Calculations on a pair made of an As-site vacancy and Be on the Al site in zinc blende aluminium arsenide (charge +2, atom: Be with 3 As at 2.21 Å, part of the defect) with r2SCAN ΔSCF (remark: such values missed their lab check, which had only other elements; one k-point can split like atoms by about 0.3 eV; functionals differ on Be's initial-state shifts) yield an initial-state part of the Be 1s shift (relative to Be on Al's site at charge -1) of 1.13 eV.
With r2SCAN ΔSCF, we obtain for a pair made of Ga on the Al site and Be on the Al site in wurtzite aluminium nitride (space group No. 186) (charge -1, atom: Be with 4 N at 1.82 to 1.84 Å, part of the defect) (remark: such values missed their lab check, which had only other elements; functionals differ on Be's initial-state shifts) an initial-state part of the Be 1s shift (relative to Be on Al's site at charge -1) of -0.03 eV and a final-state (screening) part of the Be 1s shift (relative to Be on Al's site at charge -1) of 0.00 eV.
Calculations on Be on Ga's site next to Ti on Ga's site in β-Ga2O3 (space group C2/m) (charge 0, on the Ga site with 4 O at 1.84 to 1.87 Å and the Ga site with 6 O at 1.94 to 2.08 Å, atom: Be with 4 O at 1.61 to 1.87 Å, part of the defect) with r2SCAN ΔSCF (remark: such values missed their lab check, which had only other elements; functionals differ on Be's initial-state shifts) yield an initial-state part of the Be 1s shift (relative to Be on Ga's site at charge -1) of 0.58 eV and a final-state (screening) part of the Be 1s shift (relative to Be on Ga's site at charge -1) of 0.02 eV.